Compound & Space group & Functional & Remark & ΔE$_{f}$ [eV/atom] \\
\hline
β-Sn$_{3}$N$_{4}$ & - & WC & - & 0.14 \\
monoclinic TaLaO$_{4}$ & - & GGA-PBEsol & doubtful: it includes the strain energy of another functional's geometry & -3.40 \\
Ge$_{3}$As$_{4}$ & P6$_{3}$/m & MS2 & doubtful: it includes the strain energy of another functional's geometry & 0.23 \\
Ti$_{4}$LaBa$_{2}$NaO$_{12}$ & P4/mmm & r²SCAN & doubtful: it includes the strain energy of another functional's geometry & -3.35 \\